rev-vdW-DF2 predicts that the band of the symmetric C-H stretch of CH3 bonded to N (the lower in wavenumber of 2 such; 2 modes per cell) at the reacting site after the step Ge-H* + Hf(NEtMe)4 → Ge-Hf(NEtMe)3* + HNEtMe on Ge(100)-(2×1), with one H on each dimer atom (1.3 nm² cell) (remark: the product may have lower forms) has an avg. bond length (stretching bonds) of 1.113 Å.

rev-vdW-DF2 gives the band of the symmetric N-H stretch of hydrogen-bonded NH2 bonded to Si (the lower in wavenumber of 2 such; 2 modes per cell) at the reacting site after the step N-MoF5* + NH3 → N-MoF4(NH2)* + HF (earlier: MoF6 binds at N-H and loses F as HF; one surface proton had also moved) on β-Si3N4(0001) with 6.0 NH2 and 6.0 NH per nm² (1.5 nm² cell) (remark: the product may have lower forms) an avg. bond length (stretching bonds) of 1.024 Å.